Simulation summary

DFT-r2SCAN run on Au2Zn2Sb (I4/mmm) finished: electron occupation of the 5p subshell per antimony atom = 3.6, DOS-weighted average of E − E_F over occupied Sb 5p states = -3.22 eV
DFT-r2SCAN run on Ag3Au12Sb (P4/mmm) finished: electron occupation of the 4d subshell per silver atom = 9.9, DOS-weighted average of E − E_F over occupied Ag 4d states = -4.55 eV, electron occupation of the 5d subshell per gold atom = 9.8, DOS-weighted average of E − E_F over occupied Au 5d states = -4.31 eV, electron occupation of the 5s subshell per antimony atom = 1.9, DOS-weighted average of E − E_F over occupied Sb 5s states = -9.32 eV
r2SCAN+rVV10 run on Rb2Zn2SnTe4 (C2/m) finished: electron occupation of the 5p subshell per tin atom = 1.9, electron occupation of the 5s subshell per tellurium atom = 1.8, occupied Te 5s band center relative to the valence band maximum = -11.16 eV, electron occupation of the 5p subshell per tellurium atom = 4.9, occupied Te 5p band center relative to the valence band maximum = -2.48 eV
DFT-r2SCAN run on YPd3Ge2 (C2/m) finished: electron occupation of the 4p subshell per germanium atom = 2.9, DOS-weighted average of E − E_F over occupied Ge 4p states = -3.54 eV